Calculated properties

At the r²SCAN level, Hf4MoPd3 intermetallic (space group P4/mmm, tetragonal) shows a principal EFG component V_zz at the Mo site of 11.7 ×10²¹ V/m², a quadrupole asymmetry parameter for molybdenum of 0.00, a magnitude of the Mo quadrupole coupling constant of 6.21 MHz and a highest pure quadrupole resonance frequency of molybdenum of 1.86 MHz.